DFT results

formula & space group & system & theory & result \\
\hline
O'3-NaNiO$_{2}$ & C2/m, #12 & gap: own, wavelength: 589, thickness: 500 & r2SCAN+U with independent particles and r2SCAN+U's gap & polarization anisotropy of the absorption onset 0.17 eV; α at λ = 589 nm 5.36 per μm; maximum theoretical power conversion efficiency (PCE) of a solar absorber layer 500 nm thick 18.0 %; IPA optical dielectric constant 6.43 \\
orthorhombic Li$_{2}$B$_{2}$Se$_{5}$ & Cmcm, #63 & gap: HSE06, wavelength: 589, thickness: 500 & r2SCAN with independent particles and HSE06's gap & polarization anisotropy of the absorption onset 0.24 eV; α at λ = 589 nm 0.00 per μm; maximum theoretical power conversion efficiency (PCE) of a solar absorber layer 500 nm thick 3.4 %; IPA optical dielectric constant 5.20; Abbe number 10.7 \\
AgZn2InTe4 & I-42m & gap: HSE06, wavelength: 589, thickness: 500 & r2SCAN+rVV10 with independent particles and HSE06's gap & polarization anisotropy of the absorption onset 0.11 eV; α at λ = 589 nm 4.83 per μm; maximum theoretical power conversion efficiency (PCE) of a solar absorber layer 500 nm thick 29.0 %; IPA optical dielectric constant 8.20 \\
breyite (CaSiO$_{3}$) & P$\bar{1}$, #2 & gap: HSE06, wavelength: 589, thickness: 500 & r2SCAN with independent particles and HSE06's gap & polarization anisotropy of the absorption onset 0.11 eV; α at λ = 589 nm 0.00 per μm; maximum theoretical power conversion efficiency (PCE) of a solar absorber layer 500 nm thick 0.0 %; IPA optical dielectric constant 2.73; Abbe number 68.7 \\